Relaxed structures from a DFT study of Bi on Co's site at the basal ⟨a⟩ edge dislocation in Co (P63/mmc)

They can include metastable forms and reference structures, such as a clean host or a free molecule. Learned potentials proposed many of the starting structures, and made any amorphous part.

The defect in the dipole's cell (BiCo743, net moment 1231.3 μB), relaxed in RPBE with the first 506 atoms held:
744
Lattice="39.1538 0 0 0.0682 24.4975 2.1788 0 0 8.7151" pbc="T T T"
Co 9.427 5.296 0.511
Co 12.111 5.293 0.528
Co 4.012 5.225 0.642
Co 6.728 5.303 0.561
Co 14.832 5.261 0.603
Co 38.115 0.956 0.746
Co 1.569 1.085 0.725
Co 4.181 1.202 0.7
Co 14.694 1.227 0.691
Co 6.795 1.272 0.68
Co 9.428 1.291 0.673
Co 12.07 1.279 0.676
Co 25.227 4.828 0.71
Co 27.77 4.785 0.712
Co 30.311 4.782 0.713
Co 32.853 4.818 0.712
Co 22.678 4.904 0.705
Co 35.397 4.888 0.71
Co 20.113 5.01 0.694
Co 37.952 4.985 0.704
Co 1.378 5.101 0.686
Co 17.511 5.135 0.667
Co 35.516 0.841 0.763
Co 5.88 9.446 0.857
Co 10.704 9.447 0.927
Co 8.297 9.457 0.914
Co 13.114 9.45 0.887
Co 8.098 3.301 1.234
Co 10.758 3.294 1.22
Co 2.815 3.167 1.345
Co 16.056 3.208 1.316
Co 5.452 3.277 1.287
Co 13.414 3.287 1.257
Co 31.605 2.765 1.446
Co 34.178 2.823 1.438
Co 36.756 2.914 1.421
Co 0.197 3.033 1.391
Co 18.688 3.068 1.37
Co 26.546 6.84 1.409
Co 29.05 6.818 1.407
Co 31.555 6.834 1.409
Co 24.046 6.899 1.417
Co 34.058 6.886 1.416
Co 21.556 6.989 1.432
Co 36.555 6.968 1.428
Co 39.034 7.077 1.449
Co 31.516 10.929 1.363
Co 33.972 10.98 1.388
Co 36.426 11.074 1.426
Co 36.335 15.195 1.408
Co 19.091 7.109 1.463
Co 2.326 7.209 1.496
Co 16.668 7.256 1.538
Co 38.873 11.199 1.466
Co 2.159 11.333 1.507
Co 16.831 11.371 1.524
Co 38.774 15.333 1.453
Co 2.073 15.455 1.482
Co 4.541 15.55 1.504
Co 7.018 15.61 1.521
Co 9.498 15.634 1.53
Co 11.977 15.621 1.527
Co 14.454 15.571 1.511
Co 4.726 7.351 1.606
Co 4.603 11.448 1.552
Co 7.053 11.51 1.598
Co 9.497 11.519 1.625
Co 11.937 11.513 1.614
Co 14.385 11.471 1.573
Co 7.105 7.394 1.748
Co 14.284 7.38 1.679
Co 9.499 7.357 1.81
Co 11.901 7.366 1.789
Co 8.084 5.301 2.708
Co 10.768 5.293 2.689
Co 13.466 5.29 2.739
Co 2.685 5.163 2.847
Co 16.184 5.202 2.819
Co 5.364 5.279 2.782
Co 24.104 8.946 2.848
Co 26.58 8.887 2.831
Co 29.059 8.865 2.824
Co 31.539 8.88 2.83
Co 34.017 8.931 2.846
Co 33.962 13.03 2.791
Co 36.408 13.135 2.837
Co 36.248 17.255 2.838
Co 36.815 0.895 2.934
Co 0.264 1.021 2.915
Co 2.875 1.147 2.892
Co 5.487 1.244 2.867
Co 16.001 1.18 2.883
Co 8.109 1.286 2.854
Co 10.75 1.288 2.852
Co 13.384 1.26 2.861
Co 26.499 4.802 2.89
Co 29.041 4.779 2.891
Co 31.582 4.795 2.891
Co 34.124 4.849 2.89
Co 23.953 4.862 2.887
Co 36.673 4.933 2.886
Co 0.084 5.042 2.875
Co 21.398 4.954 2.88
Co 18.818 5.07 2.862
Co 21.639 9.041 2.872
Co 36.488 9.019 2.867
Co 38.945 9.135 2.894
Co 19.189 9.169 2.905
Co 2.234 9.27 2.934
Co 38.848 13.268 2.879
Co 2.138 13.397 2.919
Co 16.854 13.429 2.932
Co 38.682 17.392 2.898
Co 2 17.507 2.923
Co 4.494 17.596 2.936
Co 14.507 17.618 2.94
Co 6.996 17.656 2.944
Co 9.501 17.681 2.947
Co 12.005 17.668 2.946
Co 1.774 21.559 2.94
Co 4.356 21.657 2.92
Co 6.929 21.723 2.91
Co 12.077 21.736 2.91
Co 14.652 21.68 2.919
Co 9.502 21.751 2.907
Co 34.22 0.796 2.95
Co 16.754 9.315 2.956
Co 4.665 9.403 2.997
Co 14.325 9.43 3.032
Co 4.591 13.5 2.958
Co 14.402 13.522 2.971
Co 7.047 13.562 2.987
Co 9.499 13.581 2.998
Co 11.949 13.57 2.994
Co 35.703 21.3 3.024
Co 38.328 21.434 2.974
Co 9.501 9.449 3.107
Co 7.091 9.462 3.068
Co 11.908 9.45 3.091
Co 6.774 3.299 3.437
Co 9.428 3.297 3.399
Co 12.088 3.293 3.412
Co 1.503 3.099 3.549
Co 17.375 3.14 3.523
Co 4.133 3.23 3.496
Co 14.736 3.26 3.465
Co 32.892 2.789 3.622
Co 35.466 2.864 3.609
Co 38.051 2.971 3.586
Co 27.798 6.824 3.586
Co 30.302 6.821 3.586
Co 22.799 6.94 3.602
Co 25.295 6.865 3.591
Co 32.807 6.855 3.591
Co 35.308 6.923 3.6
Co 20.319 7.046 3.622
Co 37.798 7.02 3.615
Co 1.109 7.141 3.646
Co 32.744 10.949 3.552
Co 35.2 11.022 3.585
Co 37.65 11.134 3.625
Co 35.12 15.127 3.555
Co 37.553 15.265 3.612
Co 0.845 15.397 3.647
Co 3.142 19.59 3.646
Co 5.689 19.667 3.643
Co 8.231 19.712 3.642
Co 10.772 19.718 3.642
Co 13.314 19.685 3.644
Co 36.955 23.383 3.635
Co 0.411 23.512 3.613
Co 3.012 23.633 3.595
Co 5.606 23.722 3.579
Co 13.402 23.739 3.573
Co 15.998 23.662 3.589
Co 8.2 23.768 3.565
Co 10.802 23.773 3.561
Co 17.873 7.18 3.671
Co 3.531 7.281 3.721
Co 0.939 11.266 3.665
Co 18.051 11.304 3.68
Co 3.38 11.396 3.708
Co 15.61 11.429 3.727
Co 3.305 15.506 3.672
Co 15.69 15.533 3.68
Co 5.779 15.585 3.692
Co 8.258 15.627 3.706
Co 10.738 15.632 3.709
Co 13.216 15.601 3.699
Co 37.147 19.369 3.677
Co 0.583 19.487 3.654
Co 34.343 23.275 3.661
Co 15.473 7.331 3.782
Co 5.828 11.487 3.755
Co 8.277 11.519 3.794
Co 10.717 11.517 3.803
Co 13.16 11.499 3.775
Co 5.916 7.396 3.861
Co 13.095 7.382 3.925
Co 8.299 7.373 3.97
Co 10.701 7.354 3.988
Co 6.728 5.302 4.919
Co 9.427 5.296 4.868
Co 12.111 5.294 4.886
Co 14.694 1.227 5.049
Co 6.795 1.272 5.037
Co 9.428 1.291 5.031
Co 12.07 1.279 5.034
Co 1.378 5.101 5.043
Co 17.511 5.135 5.024
Co 4.011 5.226 4.999
Co 14.831 5.261 4.96
Co 25.342 8.911 5.017
Co 27.82 8.871 5.004
Co 30.299 8.868 5.004
Co 32.779 8.901 5.016
Co 22.87 8.989 5.038
Co 35.254 8.971 5.035
Co 35.186 13.076 4.993
Co 37.628 13.2 5.037
Co 35.048 17.182 4.961
Co 35.516 0.841 5.121
Co 38.115 0.956 5.104
Co 1.569 1.085 5.083
Co 4.181 1.202 5.058
Co 25.227 4.828 5.067
Co 27.77 4.785 5.07
Co 30.311 4.782 5.07
Co 32.853 4.818 5.07
Co 22.678 4.904 5.063
Co 35.397 4.888 5.068
Co 20.113 5.01 5.052
Co 37.952 4.985 5.061
Co 20.412 9.102 5.065
Co 37.719 9.074 5.058
Co 1.014 9.201 5.09
Co 17.97 9.241 5.106
Co 3.45 9.34 5.14
Co 0.915 13.334 5.078
Co 3.363 13.453 5.117
Co 15.628 13.481 5.131
Co 37.459 17.326 5.054
Co 0.76 17.452 5.092
Co 3.245 17.555 5.109
Co 5.744 17.63 5.119
Co 13.257 17.647 5.123
Co 8.248 17.673 5.125
Co 10.753 17.679 5.126
Co 0.477 21.499 5.134
Co 3.067 21.612 5.108
Co 5.642 21.695 5.093
Co 8.215 21.742 5.087
Co 10.789 21.749 5.087
Co 13.364 21.713 5.092
Co 5.88 9.446 5.214
Co 15.539 9.382 5.171
Co 13.114 9.45 5.245
Co 5.819 13.536 5.153
Co 8.274 13.576 5.174
Co 10.724 13.579 5.176
Co 13.175 13.552 5.164
Co 37.018 21.367 5.176
Co 10.704 9.447 5.285
Co 8.297 9.457 5.272
Co 5.452 3.278 5.645
Co 8.099 3.301 5.591
Co 10.759 3.294 5.577
Co 13.414 3.287 5.615
Co 0.197 3.033 5.748
Co 18.688 3.068 5.727
Co 2.815 3.167 5.703
Co 16.056 3.208 5.674
Co 31.516 10.929 5.72
Co 33.972 10.98 5.746
Co 6.902 23.75 5.75
Co 9.5 23.775 5.739
Co 12.103 23.761 5.744
Co 31.605 2.765 5.803
Co 34.178 2.823 5.795
Co 36.756 2.914 5.778
Co 26.546 6.84 5.767
Co 29.05 6.818 5.765
Co 31.555 6.834 5.767
Co 24.046 6.899 5.774
Co 34.058 6.886 5.774
Co 21.556 6.989 5.789
Co 36.555 6.968 5.786
Co 19.091 7.109 5.82
Co 39.034 7.077 5.806
Co 36.426 11.074 5.784
Co 38.873 11.199 5.823
Co 36.335 15.195 5.766
Co 38.774 15.333 5.81
Co 2.073 15.455 5.839
Co 38.447 19.429 5.842
Co 1.865 19.542 5.828
Co 4.416 19.633 5.823
Co 6.96 19.694 5.821
Co 9.501 19.72 5.82
Co 12.043 19.706 5.822
Co 14.587 19.655 5.824
Co 35.649 23.324 5.827
Co 38.261 23.447 5.803
Co 1.712 23.575 5.783
Co 4.309 23.683 5.766
Co 14.7 23.706 5.76
Co 2.326 7.209 5.854
Co 16.668 7.256 5.895
Co 2.159 11.333 5.865
Co 4.603 11.448 5.91
Co 16.831 11.371 5.882
Co 14.385 11.471 5.93
Co 4.541 15.55 5.861
Co 7.018 15.61 5.879
Co 9.498 15.634 5.888
Co 11.977 15.621 5.884
Co 14.454 15.571 5.869
Co 35.831 19.305 5.878
Co 4.726 7.352 5.964
Co 14.284 7.38 6.036
Co 7.053 11.51 5.956
Co 9.497 11.519 5.982
Co 11.937 11.513 5.972
Co 7.105 7.393 6.106
Co 11.901 7.366 6.147
Co 9.498 7.357 6.167
Co 10.768 5.293 7.047
Co 5.364 5.28 7.14
Co 8.084 5.301 7.065
Co 13.467 5.29 7.097
Co 33.962 13.03 7.148
Co 2.875 1.147 7.249
Co 5.487 1.244 7.225
Co 16.001 1.18 7.24
Co 8.109 1.286 7.211
Co 10.75 1.288 7.21
Co 13.385 1.26 7.218
Co 26.499 4.802 7.247
Co 29.041 4.779 7.249
Co 31.582 4.795 7.249
Co 34.124 4.849 7.248
Co 23.953 4.862 7.244
Co 36.673 4.933 7.244
Co 0.084 5.042 7.233
Co 21.398 4.954 7.237
Co 18.818 5.07 7.22
Co 2.685 5.163 7.205
Co 16.184 5.202 7.176
Co 24.104 8.946 7.205
Co 26.58 8.887 7.188
Co 29.059 8.865 7.181
Co 31.539 8.88 7.188
Co 34.017 8.931 7.204
Co 21.639 9.041 7.229
Co 36.488 9.019 7.225
Co 36.408 13.135 7.194
Co 38.848 13.268 7.237
Co 36.248 17.255 7.195
Co 34.22 0.796 7.308
Co 36.815 0.895 7.292
Co 0.264 1.021 7.273
Co 38.945 9.135 7.252
Co 19.189 9.169 7.262
Co 2.234 9.27 7.291
Co 16.754 9.314 7.314
Co 2.138 13.397 7.276
Co 16.854 13.429 7.289
Co 4.591 13.5 7.315
Co 14.402 13.522 7.328
Co 7.047 13.562 7.345
Co 38.682 17.392 7.256
Co 2 17.507 7.28
Co 4.494 17.596 7.293
Co 14.507 17.618 7.297
Co 6.996 17.656 7.302
Co 9.501 17.681 7.305
Co 12.005 17.668 7.304
Co 38.328 21.434 7.332
Co 1.774 21.558 7.298
Co 4.356 21.658 7.278
Co 6.929 21.723 7.268
Co 12.077 21.736 7.267
Co 14.652 21.68 7.276
Co 9.502 21.751 7.265
Co 4.665 9.403 7.354
Co 14.325 9.43 7.389
Co 7.091 9.461 7.426
Co 11.908 9.45 7.449
Co 9.499 13.581 7.356
Co 11.949 13.57 7.351
Co 35.703 21.3 7.382
Co 9.501 9.449 7.464
Co 6.773 3.299 7.794
Co 9.428 3.296 7.756
Co 12.088 3.293 7.769
Co 14.736 3.26 7.823
Co 38.051 2.971 7.944
Co 1.503 3.099 7.906
Co 17.375 3.14 7.881
Co 4.133 3.23 7.853
Co 27.798 6.824 7.944
Co 30.302 6.821 7.944
Co 25.295 6.865 7.948
Co 32.807 6.855 7.948
Co 32.744 10.949 7.909
Co 35.2 11.022 7.943
Co 35.12 15.127 7.912
Co 5.605 23.722 7.937
Co 13.402 23.739 7.93
Co 15.998 23.662 7.947
Co 8.2 23.768 7.922
Co 10.802 23.773 7.919
Co 32.892 2.789 7.979
Co 35.466 2.864 7.967
Co 22.799 6.94 7.959
Co 35.308 6.923 7.958
Co 20.319 7.046 7.98
Co 37.798 7.02 7.973
Co 1.109 7.141 8.003
Co 17.873 7.18 8.028
Co 37.65 11.134 7.982
Co 0.939 11.266 8.022
Co 18.051 11.304 8.037
Co 37.553 15.265 7.969
Co 0.845 15.397 8.005
Co 3.305 15.506 8.03
Co 15.69 15.532 8.037
Co 5.779 15.585 8.049
Co 37.147 19.368 8.035
Co 0.583 19.487 8.012
Co 3.142 19.59 8.003
Co 5.689 19.667 8
Co 8.231 19.712 7.999
Co 10.772 19.718 8
Co 13.314 19.685 8.001
Co 34.343 23.275 8.018
Co 36.955 23.383 7.993
Co 0.411 23.512 7.971
Co 3.012 23.633 7.953
Co 3.531 7.281 8.078
Co 15.473 7.33 8.139
Co 3.38 11.396 8.066
Co 15.61 11.429 8.085
Co 5.828 11.487 8.112
Co 13.16 11.5 8.132
Co 8.258 15.627 8.063
Co 10.738 15.632 8.067
Co 13.216 15.601 8.056
Co 5.916 7.397 8.218
Co 8.276 11.519 8.152
Co 10.717 11.517 8.16
Co 8.298 7.372 8.327
Co 10.701 7.354 8.346
Co 13.095 7.382 8.282
Co 35.186 13.076 9.35
Co 35.048 17.182 9.318
Co 25.342 8.911 9.374
Co 27.82 8.871 9.362
Co 30.299 8.868 9.361
Co 32.779 8.901 9.373
Co 22.87 8.989 9.395
Co 35.254 8.971 9.392
Co 20.412 9.102 9.423
Co 37.719 9.074 9.416
Co 1.014 9.201 9.448
Co 37.628 13.2 9.395
Co 0.915 13.334 9.435
Co 37.459 17.326 9.411
Co 0.76 17.452 9.449
Co 5.642 21.695 9.45
Co 8.215 21.742 9.444
Co 10.789 21.749 9.444
Co 13.364 21.713 9.449
Co 17.97 9.241 9.464
Co 3.45 9.34 9.498
Co 15.539 9.382 9.529
Co 3.363 13.453 9.475
Co 5.819 13.536 9.511
Co 15.628 13.481 9.489
Co 8.274 13.576 9.531
Co 10.724 13.579 9.534
Co 13.175 13.551 9.521
Co 3.245 17.555 9.466
Co 5.744 17.63 9.477
Co 13.257 17.647 9.48
Co 8.248 17.673 9.482
Co 10.753 17.679 9.484
Co 37.018 21.367 9.533
Co 0.477 21.499 9.492
Co 3.066 21.612 9.465
Co 1.712 23.575 10.14
Co 4.309 23.683 10.124
Co 6.902 23.75 10.108
Co 14.7 23.706 10.117
Co 9.5 23.776 10.097
Co 12.103 23.761 10.102
Co 35.831 19.305 10.236
Co 38.447 19.429 10.2
Co 1.865 19.542 10.185
Co 4.416 19.632 10.18
Co 6.96 19.694 10.178
Co 9.501 19.72 10.178
Co 12.043 19.706 10.179
Co 14.587 19.655 10.181
Co 35.649 23.324 10.184
Co 38.261 23.447 10.16
Co 19.921 0.992 0.74
Co 17.306 1.123 0.716
Co 30.336 0.736 0.791
Co 25.13 0.776 0.781
Co 27.736 0.752 0.796
Co 32.929 0.766 0.778
Co 22.528 0.877 0.763
Co 33.906 15.072 1.342
Co 23.882 2.839 1.432
Co 26.457 2.776 1.444
Co 29.036 2.756 1.447
Co 21.293 2.943 1.408
Co 26.616 10.929 1.365
Co 29.067 10.913 1.357
Co 24.159 10.987 1.391
Co 21.708 11.091 1.433
Co 21.809 15.211 1.412
Co 19.267 11.231 1.479
Co 19.372 15.361 1.457
Co 16.92 15.482 1.488
Co 26.709 17.047 2.618
Co 29.096 17.129 2.564
Co 31.486 17.101 2.6
Co 29.071 12.972 2.73
Co 24.257 16.986 2.746
Co 33.858 17.119 2.719
Co 24.176 13.021 2.797
Co 26.629 12.971 2.752
Co 31.513 12.979 2.751
Co 21.729 13.144 2.836
Co 21.89 17.282 2.841
Co 21.224 0.926 2.928
Co 18.613 1.058 2.906
Co 19.294 13.299 2.885
Co 19.459 17.421 2.896
Co 16.992 17.534 2.922
Co 17.224 21.59 2.93
Co 29.037 0.733 2.973
Co 31.634 0.744 2.963
Co 23.833 0.817 2.954
Co 26.428 0.754 2.974
Co 22.444 21.321 3.015
Co 19.816 21.471 2.958
Co 27.792 21.216 3.122
Co 30.444 21.204 3.109
Co 33.079 21.209 3.069
Co 25.125 21.341 3.181
Co 27.875 15.035 3.44
Co 30.281 15.032 3.444
Co 27.843 10.916 3.539
Co 30.291 10.917 3.537
Co 25.458 15.019 3.493
Co 32.694 15.038 3.489
Co 25.17 2.804 3.618
Co 27.747 2.759 3.623
Co 30.322 2.757 3.625
Co 22.589 2.886 3.598
Co 19.994 3.003 3.569
Co 22.931 11.034 3.591
Co 25.388 10.953 3.554
Co 20.486 11.158 3.635
Co 23.011 15.112 3.566
Co 20.59 15.29 3.614
Co 18.399 19.518 3.649
Co 15.853 19.616 3.646
Co 21.204 23.414 3.624
Co 18.593 23.549 3.604
Co 18.148 15.427 3.653
Co 34.506 19.245 3.73
Co 20.967 19.397 3.665
Co 29.12 23.221 3.684
Co 31.742 23.224 3.68
Co 23.812 23.306 3.658
Co 26.49 23.251 3.678
Co 23.561 19.228 3.819
Co 31.815 19.191 3.81
Co 26.61 19.185 3.949
Co 29.173 19.193 3.871
Co 25.483 17.124 4.806
Co 27.896 17.117 4.753
Co 30.293 17.118 4.751
Co 32.672 17.093 4.832
Co 27.851 12.972 4.916
Co 30.291 12.974 4.916
Co 32.737 12.996 4.948
Co 25.403 12.991 4.955
Co 22.954 13.082 5.001
Co 20.513 13.223 5.039
Co 23.087 17.16 4.979
Co 30.34 0.735 5.145
Co 25.131 0.778 5.138
Co 32.93 0.767 5.135
Co 22.523 0.871 5.116
Co 19.917 0.993 5.094
Co 17.305 1.124 5.073
Co 18.074 13.367 5.087
Co 20.682 17.353 5.053
Co 18.229 17.48 5.09
Co 15.75 17.578 5.111
Co 18.514 21.535 5.119
Co 15.935 21.641 5.101
Co 27.738 0.741 5.151
Co 34.393 21.246 5.224
Co 21.119 21.399 5.155
Co 26.459 21.218 5.324
Co 29.122 21.211 5.294
Co 31.766 21.199 5.27
Co 23.764 21.253 5.258
Co 26.666 15.032 5.628
Co 29.077 15.04 5.618
Co 31.486 15.029 5.641
Co 26.616 10.928 5.721
Co 29.066 10.915 5.716
Co 24.16 10.986 5.747
Co 24.244 15.078 5.696
Co 33.907 15.071 5.701
Co 23.881 2.838 5.788
Co 26.458 2.774 5.8
Co 29.035 2.755 5.803
Co 21.293 2.943 5.764
Co 21.708 11.093 5.791
Co 19.267 11.231 5.836
Co 21.803 15.203 5.773
Co 19.371 15.361 5.814
Co 16.92 15.482 5.846
Co 19.677 19.46 5.83
Co 17.124 19.57 5.825
Co 25.144 23.247 5.84
Co 22.511 23.356 5.812
Co 19.896 23.482 5.79
Co 17.293 23.611 5.775
Co 33.158 19.203 5.949
Co 22.267 19.32 5.862
Co 27.796 23.23 5.855
Co 30.432 23.216 5.861
Co 33.046 23.244 5.851
Co 25.054 19.225 5.956
Co 27.825 19.198 6.036
Co 30.477 19.195 6.022
Co 26.676 17.105 6.931
Co 29.082 17.14 6.922
Co 31.48 17.103 6.958
Co 26.635 12.976 7.106
Co 29.072 12.976 7.091
Co 31.513 12.979 7.108
Co 24.299 17.14 7.063
Co 33.857 17.119 7.077
Co 24.173 13.026 7.15
Co 21.729 13.15 7.198
Co 19.294 13.299 7.241
Co 21.892 17.271 7.194
Co 29.044 0.744 7.327
Co 31.636 0.748 7.32
Co 23.826 0.817 7.304
Co 26.433 0.752 7.323
Co 21.219 0.937 7.283
Co 18.612 1.06 7.264
Co 19.461 17.42 7.254
Co 16.992 17.533 7.28
Co 19.805 21.476 7.311
Co 17.222 21.591 7.287
Co 33.08 21.21 7.426
Co 22.404 21.349 7.353
Co 25.11 21.215 7.463
Co 27.824 21.227 7.464
Co 30.454 21.21 7.463
Co 25.457 15.01 7.818
Co 27.871 15.048 7.8
Co 30.28 15.038 7.801
Co 32.694 15.039 7.847
Co 19.992 3.005 7.928
Co 27.842 10.916 7.895
Co 30.291 10.917 7.895
Co 22.933 11.033 7.946
Co 25.388 10.951 7.908
Co 23.029 15.136 7.908
Co 25.17 2.8 7.975
Co 27.746 2.759 7.981
Co 30.324 2.76 7.984
Co 22.589 2.886 7.957
Co 20.487 11.16 7.992
Co 20.593 15.287 7.974
Co 18.149 15.426 8.01
Co 23.515 19.266 7.974
Co 20.946 19.397 8.014
Co 18.395 19.518 8.006
Co 15.852 19.616 8.003
Co 26.473 23.239 8.015
Co 29.118 23.225 8.042
Co 31.743 23.227 8.038
Co 23.821 23.307 7.99
Co 21.197 23.424 7.982
Co 18.592 23.551 7.962
Co 26.574 19.211 8.091
Co 34.506 19.245 8.086
Co 29.164 19.212 8.206
Co 31.811 19.194 8.166
Co 25.494 16.945 9.146
Co 30.281 17.122 9.106
Co 27.873 17.159 9.106
Co 32.666 17.096 9.188
Co 25.406 12.984 9.305
Co 27.856 12.967 9.269
Co 30.292 12.976 9.274
Co 32.738 12.996 9.306
Co 22.946 13.078 9.348
Co 23.086 17.16 9.308
Co 20.51 13.225 9.398
Co 18.074 13.366 9.444
Co 20.678 17.349 9.409
Co 18.229 17.481 9.448
Co 15.749 17.578 9.468
Co 21.098 21.416 9.511
Co 23.668 21.383 9.528
Co 18.511 21.535 9.478
Co 15.934 21.641 9.459
Co 29.146 21.229 9.646
Co 31.768 21.201 9.629
Co 34.395 21.247 9.581
Co 26.554 21.332 9.606
Co 24.237 15.03 10.05
Co 26.671 15.006 9.994
Co 29.073 15.046 9.969
Co 31.484 15.031 9.998
Co 17.292 23.612 10.133
Co 22.183 19.323 10.203
Co 19.676 19.46 10.191
Co 17.121 19.571 10.183
Co 27.82 23.249 10.225
Co 30.44 23.228 10.223
Co 33.048 23.245 10.209
Co 25.141 23.254 10.197
Co 22.492 23.373 10.18
Co 19.89 23.49 10.152
Bi 25.066 19.236 10.31
Co 33.167 19.204 10.304
Co 27.969 19.205 10.41
Co 30.479 19.196 10.377
